Within HSE06, the lead zirconium technetium oxide Pb8Zr7TcO24 [#146] is found to have a calculated band gap of 3.2 eV.
Within HSE06, the indium gallium selenide InGaSe3 [#159] is found to have a calculated band gap of 1.2 eV.
B23C18N23 [#8] was studied in r²SCAN, where its calculated band gap equals 0.0 eV.
the indium tantalum selenide In3TaSe4 [#217] was studied in HSE06, where its calculated band gap equals 2.2 eV.
Within HSE06, LuSbBr3 [P-3] is found to have a calculated band gap of 1.4 eV.
NiAl7 intermetallic [#225] was studied in r²SCAN, where its calculated band gap equals 0.0 eV.
Within r2SCANh, NaAg16Hg6RuSi8O32 [C2] is found to have a calculated band gap of 1.1 eV.
Within r²SCAN, ordered TiGe0.125Si0.875 [#2] is found to have a calculated band gap of 0.0 eV.